First-principles data

Compound, Case, Functional, Remark, ¹³⁹La Fermi contact hyperfine coupling [MHz], Lanthanum-139 axial hyperfine parameter b (with A∥ = a + 2b) [MHz]
A-lanthanum oxide, "(F_O–Si_La) defect complex, charge +1, spin 1/2, on the O site with 6 La at a mean 2.73 Å, about C1 symmetry, nucleus: La with 7 O at 2.32 to 2.88 Å, 3.76 Å from the atom with the most spin", HSE06, "hardly checked against measurements for such a metal; this charge is never the stable one; the cell is far too small for this state; the orbital term is left out, and may be large; the isotropic part lacks core polarization", 63.0, 4.65